Calculated properties

## (11-20) CaMg2AsSb surface (P3m1), 9.0 Å thick film
MS-PBEl results
E_vac − E_VBM: 4.4 eV